Crystal  System  Functional  Remark  Energy required for removal at the least strongly held site found, any ligands being taken from the surface [eV]
initially bare Pt(111), after adsorbing 11.2 I per nm²  removal of one surface atom as PtI2(g), 0.80 nm² cell  r²SCAN+rVV10  not checked against measurements; a rebuilt layer, which a real surface needn't reach; an upper bound  3.95
initially bare Ir(111), after adsorbing 1.3 S per nm²  removal of one surface atom as Ir(g), 0.76 nm² cell  rev-vdW-DF2//r²SCAN+rVV10  not checked against measurements; an upper bound  9.69
bare Ni(110)  removal of one surface atom as Ni(g), 0.68 nm² cell  r²SCAN+rVV10  not checked against measurements; an upper bound; its electronic state is in doubt  5.33
initially bare Si0.5Ge0.5(100), with buckled dimers (p(2×2)), after adsorbing 9.8 F per nm²  removal of one surface atom as SiF3(g), simulation cell with a 1.23 nm² cross-section parallel to the surface  r²SCAN+rVV10  not checked against measurements; a rebuilt layer, which a real surface needn't reach; an upper bound; one random arrangement of the alloy  2.89
rearranged configuration of a-Si3N4 with surface NH2 and NH after HF adsorption at 5.2 molecules/nm²  removal of one surface atom as SiF4(g), simulation cell with a 1.16 nm² cross-section parallel to the surface  rev-vdW-DF2//r²SCAN+rVV10  not checked against measurements; a rebuilt layer, which a real surface needn't reach; an upper bound; one patch of a glass that a learned potential made  6.78
silicon (100)-(2×1) with a single chlorine on each dimer atom, after 1.7 Cl per nm² are replaced by fluorine  removal of one surface atom as SiF(g), simulation cell with a 1.18 nm² cross-section parallel to the surface  RPBE//r²SCAN+rVV10  not checked against measurements; an upper bound  5.15
clean Al(110) surface after uptake of 6.7 H atoms/nm²  removal of one surface atom as AlH(g), simulation cell with a 0.90 nm² cross-section parallel to the surface  RPBE//r²SCAN+rVV10  not checked against measurements; a rebuilt layer, which a real surface needn't reach; an upper bound  2.91
rearranged configuration of a-SiO2 with surface OH after HCl adsorption at 0.7 molecules/nm²  removal of one surface atom as H2O(g), simulation cell with a 1.45 nm² cross-section parallel to the surface  r²SCAN+rVV10  not checked against measurements; an upper bound; one patch of a glass that a learned potential made  0.69
chlorine-modified amorphous InGaZnO4 (bare starting surface, 6.0 substitutions/nm², each replacing one O with 2 Cl)  removal of one surface atom as GaCl3(g), simulation cell with a 1.16 nm² cross-section parallel to the surface  r²SCAN+rVV10  not checked against measurements; a rebuilt layer, which a real surface needn't reach; an upper bound; one patch of a glass that a learned potential made  0.57
clean Cu(100) surface after uptake of 3.9 I atoms/nm²  removal of one surface atom as CuI2(g), simulation cell with a 1.01 nm² cross-section parallel to the surface  r²SCAN+rVV10  not checked against measurements; an upper bound  5.86
hydroxylated rutile SnO2(110), with 4.7 terminal OH and 4.7 bridging OH per nm², after adsorbing 3.1 HF per nm²  removal of one surface atom as H2O(g), simulation cell with a 1.29 nm² cross-section parallel to the surface  r²SCAN+rVV10  not checked against measurements; an upper bound; sensitive to the slab's thickness  0.86
H adsorbed on clean InP(110), coverage 5.4 nm⁻²  removal of one surface atom as InH3(g), simulation cell with a 1.47 nm² cross-section parallel to the surface  RPBE//r²SCAN+rVV10  not checked against measurements; an upper bound  3.00
H adsorbed on clean NiAl(110), coverage 17.3 nm⁻²  removal of one surface atom as Ni(g), simulation cell with a 0.92 nm² cross-section parallel to the surface  RPBE//r²SCAN+rVV10  not checked against measurements; an upper bound  4.82
(0001) surface of fluorinated α-Al2O3, 15.3 bridging fluorine atoms per nm², with a further 5.8 HF per nm² adsorbed  removal of one surface atom as AlF3(g), simulation cell with a 1.37 nm² cross-section parallel to the surface  RPBE//r²SCAN+rVV10  not checked against measurements; a rebuilt layer, which a real surface needn't reach; an upper bound  1.72
rearranged fluorinated m-HfO2(-111) with surface F, after 2.3 O/nm² are each replaced by 2 F  removal of one surface atom as HfF4(g), simulation cell with a 1.31 nm² cross-section parallel to the surface  RPBE//r²SCAN+rVV10  not checked against measurements; a rebuilt layer, which a real surface needn't reach; an upper bound  1.13
fluorinated wurtzite ZnO(0001) surface with 5.6 bridging F atoms per nm², following uptake of 1.8 HF molecules per nm²  removal of one surface atom as ZnF2(g), simulation cell with a 1.08 nm² cross-section parallel to the surface  r²SCAN+rVV10  not checked against measurements; a rebuilt layer, which a real surface needn't reach; an upper bound; the polar slab has an unscreened field  4.24
GaN(0001) with 75% of the surface Ga atoms terminated by OH and 25% by H2O, after adsorption of 1.9 HF/nm²  removal of one surface atom as NH3(g), simulation cell with a 1.05 nm² cross-section parallel to the surface  rev-vdW-DF2//r²SCAN+rVV10  not checked against measurements; an upper bound; the polar slab has an unscreened field; the starting surface has a lower form  2.19
initially bare rutile-phase TiO2(110) with O replaced by Br (2 Br per O) at an areal density of 1.7 O nm⁻²  removal of one surface atom as TiBr4(g), simulation cell with a 1.15 nm² cross-section parallel to the surface  r²SCAN+rVV10  not checked against measurements; a rebuilt layer, which a real surface needn't reach; an upper bound; sensitive to the slab's thickness  4.12
initially unpassivated, dimerized germanium (100) in the buckled p(2×2) structure, after adsorbing 12.5 hydrogen atoms per nm²  removal of one surface atom as GeH3(g), simulation cell with a 1.28 nm² cross-section parallel to the surface  r²SCAN+rVV10  not checked against measurements; a rebuilt layer, which a real surface needn't reach; an upper bound  2.74
4H-SiC(0001), with one H on each top Si atom  removal of one surface atom as SiH(g), 0.98 nm² cell  rev-vdW-DF2//r²SCAN+rVV10  not checked against measurements; an upper bound; on the hexagonally stacked one of this polytype's two terraces  9.76
restructured clean β-Ga2O3(010) after a surface uptake of 2.9 HF nm⁻²  removal of one surface atom as H2O(g), simulation cell with a 1.37 nm² cross-section parallel to the surface  RPBE//r²SCAN+rVV10  not checked against measurements; a rebuilt layer, which a real surface needn't reach; an upper bound  1.55
initially bare NiSi(010), in the setting Pnma, whose b is the shortest axis, after adsorbing 10.6 Cl per nm²  removal of one surface atom as SiCl4(g), 1.13 nm² cell  RPBE//r²SCAN+rVV10  not checked against measurements; a rebuilt layer, which a real surface needn't reach; an upper bound; the starting surface has a lower form  -0.67
clean Rh(100) surface after uptake of 7.0 O atoms/nm²  removal of one surface atom as RhO2(g), simulation cell with a 1.15 nm² cross-section parallel to the surface  RPBE//r²SCAN+rVV10  not checked against measurements; an upper bound  4.60
clean Mo(100) surface after uptake of 30.3 F atoms/nm²  removal of one surface atom as MoF2(g), simulation cell with a 0.79 nm² cross-section parallel to the surface  r²SCAN+rVV10  not checked against measurements; a rebuilt layer, which a real surface needn't reach; an upper bound; its electronic state is in doubt; r2SCAN+rVV10's magnetism here may be an artefact  4.81
I adsorbed on clean RuAl(110), coverage 12.0 nm⁻²  removal of one surface atom as AlI3(g), simulation cell with a 1.00 nm² cross-section parallel to the surface  r²SCAN+rVV10  not checked against measurements; a rebuilt layer, which a real surface needn't reach; an upper bound; r2SCAN+rVV10's magnetism here may be an artefact  0.98
initially bare GaAs(110), after adsorbing 6.7 HF per nm²  removal of one surface atom as GaF(g), 1.35 nm² cell  HSE06//r²SCAN+rVV10  not checked against measurements; an upper bound  2.83
HF-adsorbed bixbyite In2O3(111) (6.8 HF/nm², initially bare)  removal of one surface atom as InF3(g), simulation cell with a 1.78 nm² cross-section parallel to the surface  HSE06//r²SCAN+rVV10  not checked against measurements; a rebuilt layer, which a real surface needn't reach; an upper bound  4.00
monolayer MoS2, after replacing 2.9 S per nm² by O  removal of one surface atom as MoO3(g), 1.40 nm² cell  rev-vdW-DF2//r²SCAN+rVV10  not checked against measurements; an upper bound  12.02
initially bare TiN(100), after replacing 2.8 N per nm² by 3 F each  removal of one surface atom as TiF4(g), 0.71 nm² cell  rev-vdW-DF2//r²SCAN+rVV10  not checked against measurements; a rebuilt layer, which a real surface needn't reach; an upper bound  3.08
clean W(110) surface after uptake of 14.2 H atoms/nm²  removal of one surface atom as W(g), simulation cell with a 0.85 nm² cross-section parallel to the surface  rev-vdW-DF2//r²SCAN+rVV10  not checked against measurements; an upper bound  10.02
rearranged hydroxyl-terminated (OH) hexagonal La2O3(0001) slab after HCl adsorption at 6.7 molecules nm⁻²  removal of one surface atom as H2O(g), simulation cell with a 1.20 nm² cross-section parallel to the surface  rev-vdW-DF2//r²SCAN+rVV10  not checked against measurements; a rebuilt layer, which a real surface needn't reach; an upper bound  0.80
Ru(0001) slab with a (2×2) O_hcp adlayer at ¼ ML and 23.8 added F adatoms per nm²  removal of one surface atom as RuOF4(g), simulation cell with a 1.01 nm² cross-section parallel to the surface  RPBE//r²SCAN+rVV10  not checked against measurements; a rebuilt layer, which a real surface needn't reach; an upper bound  1.76